| Formula | Space group | Case | Functional | Result |
|---|---|---|---|---|
| PdSb₄ | Ccce, #68 | - | PET-OMat-S (machine-learned potential) | softest optical mode frequency at q = 0 (negative if unstable) 40.52 cm^-1 |
| mercury thiogallate | P-42m, #111 | - | PET-OMAD-S+D3(BJ) (machine-learned potential) | softest optical mode frequency at q = 0 (negative if unstable) 51.98 cm^-1 |
| tin selenide | - | sheet, +2.25% equibiaxial in-plane strain | MACE-MPA-0 (machine-learned potential) | softest optical mode frequency at q = 0 (negative if unstable) 42.77 cm^-1 |
| YSi2 | P6/mmm | - | DFT (LDA) | softest optical mode frequency at q = 0 (negative if unstable) 124.6 cm^-1 |
| Pt₄GeSi₃ | P2₁, #4 | - | PET-OMat-S (machine-learned potential) | softest optical mode frequency at q = 0 (negative if unstable) 41.63 cm^-1 |
| Ge₃CO₈ | C2, #5 | - | DFT-PBEsol | softest optical mode frequency at q = 0 (negative if unstable) 97.78 cm^-1 |
| CoLiOSe | R3m, #160 | - | PET-OMat-S (machine-learned potential) | softest optical mode frequency at q = 0 (negative if unstable) 170.6 cm^-1 |
| Al₂NP | R3m, #160 | - | DFT-PBE | softest optical mode frequency at q = 0 (negative if unstable) 151.9 cm^-1 |
| alpha-lithium aluminate | - | +1% equibiaxial strain in (0001) | WC | softest optical mode frequency at q = 0 (negative if unstable) 248.8 cm^-1 |
| Al₂SeS | R3m, #160 | - | PBE+D3(BJ) | softest optical mode frequency at q = 0 (negative if unstable) 73.61 cm^-1; direction-averaged optical dielectric constant 6.412 |
| coloradoite (mercury telluride) | - | under uniaxial strain of +1.6% in the [110] direction | DFT (LDA) | softest optical mode frequency at q = 0 (negative if unstable) 113.8 cm^-1 |
| WC | Fm-3m | -1.5% biaxial strain in the (110) plane, other dimensions held | MACE-MPA-0 (machine-learned potential) | softest optical mode frequency at q = 0 (negative if unstable) 103.9 cm^-1 |